Computed values

LDA run on Mn3IrAl3Sn (P-6m2), -2.4% biaxial strain in the (0001) plane, other dimensions held finished: maximum local spin moment = 1.655 μB
r2SCAN run on V3MnP4O16 (Pm, no. 6) finished: maximum local spin moment = 4.420 μB
rSCAN run on paraelectric hexagonal YMnO3 (P63/mmc) finished: maximum local spin moment = 3.759 μB; vs experimental value: YMnO3 (hexagonal, P63cm): ordered moment 3.3 μB (for Mn, 10 K, neutron powder diffraction)
PW91 run on BaFe2ZrO6 (P4/mmm, no. 123) (remark: doubtful) finished: maximum local spin moment = 2.355 μB
r2SCAN run on FeSO4 (Cmcm, no. 63) finished: maximum local spin moment = 3.401 μB; vs experimental value: ordered moment 4.1 μB (CrVO4 type, for Fe)
PBE run on LaCo4Ni6Ge2 (P4/nmm) finished: maximum local spin moment = 1.560 μB
PBE run on LiMnF3 (Pccn, no. 56) finished: maximum local spin moment = 4.583 μB
PBEsol run on La2ScFeO6 (R-3) finished: maximum local spin moment = 0.920 μB
PBE run on MnAl (Pm-3m, no. 221) (remark: not the ground state) finished: maximum local spin moment = 2.227 μB; vs experimental value: MnAl (τ, P4/mmm): ordered moment 1.94 μB (for Mn)
r2SCAN run on Ni5MoO8 (C2/m, no. 12) finished: maximum local spin moment = 1.610 μB
HSE06 run on CdMnCl4, free-standing 2D crystal, biaxial strain ε∥ = +2.4% finished: maximum local spin moment = 4.566 μB
PBE+U run on Ag3NiF6 (Fm-3m, no. 225) finished: maximum local spin moment = 1.730 μB